r²SCAN gives KLa2NbO6 (C2/m) ((010)-plane biaxial strain: +3%, cell clamped out of plane) a total energy per atom referenced to zero strain of 18.10 meV atom⁻¹ and a ⟨σ∥⟩ (tension positive) of 5.470 GPa.